Co2 Sn3 Y3 (P-1, triclinic), Pb-for-Sn substitution (Pb_Sn) (3-fold site), 1 in 12; hybrid DFT (HSE06); energy of substitution 0.71 eV
Ca1 O4 Ti2 (Cmcm, orthorhombic), Ag-for-Ca substitution (Ag_Ca), 1 in 6; DFT-PBEsol; energy of substitution 4.54 eV
Mg9InSn2 (P4/mmm), neutral Sn interstitial, 24-atom cell; optB86b-vdW (remark: doubtful); near-Fermi-level density of states (DOS, window half-width ≈ 0.4 eV) 0.374 states/eV per atom
Ni4Cu3Al (Pmm2), neutral Ni-on-Al antisite, 32-atom cell; DFT (r2SCAN); mean radial shift ⟨Δr⟩ of the defect's first neighbours (negative if inward) -0.015 Å; maximum host-atom displacement Δr_max 0.108 Å
Al1 Ga1 Pt2 Sr1 (I-4m2, tetragonal), Ir-for-Pt substitution (Ir_Pt), 1 in 10; DFT (r2SCAN); near-Fermi-level density of states (DOS, window half-width ≈ 0.4 eV) 0.440 states/eV per atom
B2 Ga2 Mo3 (Immm, orthorhombic); DFT (LDA); near-Fermi-level density of states (DOS, window half-width ≈ 0.4 eV) 0.699 states/eV per atom
Nb5 Ta8 (P-1, triclinic), neutral Ta-on-Nb antisite (Ta_Nb) (site 3 of 3), 26-atom cell; hybrid DFT (HSE06); near-Fermi-level density of states (DOS, window half-width ≈ 0.4 eV) 1.076 states/eV per atom
Ba2 F1 N2 (C2/c, monoclinic); PET-MAD-S 1.6 (machine-learned potential); isotropic shear modulus μ (Hill approximation) 11.91 GPa; E_Hill 31.25 GPa; ν_H 0.312; polycrystalline longitudinal sound velocity 2.951 km/s; polycrystalline shear wave velocity 1.543 km/s; elastic Debye temperature θ_D 185.2 K